Computed values

We ran r2SCAN on O3-NaTiS2 (R-3m) and found that its spectral extent of optical hyperbolicity is 0.45 eV and its mean ε2 over 800–2500 nm (interband only, no Drude term) is 5.1. We ran r2SCAN on LaPt2GaSi (P4/nmm) and found that its spectral extent of optical hyperbolicity is 0.00 eV and its mean ε2 over 800–2500 nm (interband only, no Drude term) is 37. When Y5RhAg4 (P4/mmm) is calculated with r2SCAN, the spectral extent of optical hyperbolicity is 0.00 eV and the mean ε2 over 800–2500 nm (interband only, no Drude term) is 25. We ran r2SCAN on BaSrIrO4 (I4mm) and found that its spectral extent of optical hyperbolicity is 0.91 eV and its mean ε2 over 800–2500 nm (interband only, no Drude term) is 0.18. When Zr3TaNi2 (No. 42) is calculated with r2SCAN, the spectral extent of optical hyperbolicity is 0.00 eV and the mean ε2 over 800–2500 nm (interband only, no Drude term) is 65. When Ca2MgAg3Ga4 (P-4m2) is calculated with r2SCAN, the spectral extent of optical hyperbolicity is 0.00 eV and the mean ε2 over 800–2500 nm (interband only, no Drude term) is 32. When Sc6C2O (No. 12) is calculated with r2SCAN, the spectral extent of optical hyperbolicity is 0.00 eV and the mean ε2 over 800–2500 nm (interband only, no Drude term) is 18. We ran r2SCAN on Ca2Pt4Zn3In (No. 115) and found that its spectral extent of optical hyperbolicity is 0.00 eV and its mean ε2 over 800–2500 nm (interband only, no Drude term) is 41. When Sr2PtGa2 (No. 12) is calculated with r2SCAN, the spectral extent of optical hyperbolicity is 0.00 eV and the mean ε2 over 800–2500 nm (interband only, no Drude term) is 33. We ran r2SCAN on SrLa2Pt (No. 160) and found that its spectral extent of optical hyperbolicity is 0.00 eV and its mean ε2 over 800–2500 nm (interband only, no Drude term) is 33. We ran r2SCAN on Mg3BiN (C2/m) and found that its spectral extent of optical hyperbolicity is 0.63 eV and its mean ε2 over 800–2500 nm (interband only, no Drude term) is 15. We ran r2SCAN on ZrNi2Au (No. 119) and found that its spectral extent of optical hyperbolicity is 0.06 eV and its mean ε2 over 800–2500 nm (interband only, no Drude term) is 13. We ran r2SCAN on Sr2Pt4Zn3Sn (P-4m2) and found that its spectral extent of optical hyperbolicity is 0.00 eV and its mean ε2 over 800–2500 nm (interband only, no Drude term) is 42. When Nb2VRh (No. 131) is calculated with r2SCAN, the spectral extent of optical hyperbolicity is 0.00 eV and the mean ε2 over 800–2500 nm (interband only, no Drude term) is 70. When SrAg5In2 (No. 71) is calculated with r2SCAN, the spectral extent of optical hyperbolicity is 0.00 eV and the mean ε2 over 800–2500 nm (interband only, no Drude term) is 36. We ran r2SCAN on Y3Rh4Zn (No. 123) and found that its spectral extent of optical hyperbolicity is 0.00 eV and its mean ε2 over 800–2500 nm (interband only, no Drude term) is 36. When ScPd2AgGa2 (P-3m1) is calculated with r2SCAN, the spectral extent of optical hyperbolicity is 0.00 eV and the mean ε2 over 800–2500 nm (interband only, no Drude term) is 34. We ran r2SCAN on HoAu (No. 63) and found that its spectral extent of optical hyperbolicity is 0.00 eV and its mean ε2 over 800–2500 nm (interband only, no Drude term) is 43. When HfZr2Ir2CuAl3 (No. 38) is calculated with r2SCAN, the spectral extent of optical hyperbolicity is 0.38 eV and the mean ε2 over 800–2500 nm (interband only, no Drude term) is 34. We ran r2SCAN on YAg2Al2 (No. 129) and found that its spectral extent of optical hyperbolicity is 0.00 eV and its mean ε2 over 800–2500 nm (interband only, no Drude term) is 28. We ran r2SCAN on YGaSn2 (No. 139) and found that its spectral extent of optical hyperbolicity is 0.00 eV and its mean ε2 over 800–2500 nm (interband only, no Drude term) is 52. When YIn2Sn (No. 119) is calculated with r2SCAN, the spectral extent of optical hyperbolicity is 0.00 eV and the mean ε2 over 800–2500 nm (interband only, no Drude term) is 38. When Nb12IrSn3 (No. 47) is calculated with r2SCAN, the spectral extent of optical hyperbolicity is 0.00 eV and the mean ε2 over 800–2500 nm (interband only, no Drude term) is 59. When YAg7Zn5 (No. 44) is calculated with r2SCAN, the spectral extent of optical hyperbolicity is 0.00 eV and the mean ε2 over 800–2500 nm (interband only, no Drude term) is 57. When ScMgZrAg (No. 99) is calculated with r2SCAN, the spectral extent of optical hyperbolicity is 0.00 eV and the mean ε2 over 800–2500 nm (interband only, no Drude term) is 39. We ran r2SCAN on Ca4RhAg (C2/c) and found that its spectral extent of optical hyperbolicity is 0.00 eV and its mean ε2 over 800–2500 nm (interband only, no Drude term) is 34. When Hf6AlSn2 (No. 189) is calculated with r2SCAN, the spectral extent of optical hyperbolicity is 0.00 eV and the mean ε2 over 800–2500 nm (interband only, no Drude term) is 26. When LaRh2Ga5 (Immm) is calculated with r2SCAN, the spectral extent of optical hyperbolicity is 0.00 eV and the mean ε2 over 800–2500 nm (interband only, no Drude term) is 32. When Sr2Au3Sn (No. 44) is calculated with r2SCAN, the spectral extent of optical hyperbolicity is 0.00 eV and the mean ε2 over 800–2500 nm (interband only, no Drude term) is 30. When AcRh3Sn2 (P6/mmm) is calculated with r2SCAN, the spectral extent of optical hyperbolicity is 0.00 eV and the mean ε2 over 800–2500 nm (interband only, no Drude term) is 30. We ran r2SCAN on Mg2Cu2Ge (No. 15) and found that its spectral extent of optical hyperbolicity is 0.00 eV and its mean ε2 over 800–2500 nm (interband only, no Drude term) is 39. When MgHf5 (No. 189) is calculated with r2SCAN, the spectral extent of optical hyperbolicity is 0.00 eV and the mean ε2 over 800–2500 nm (interband only, no Drude term) is 43.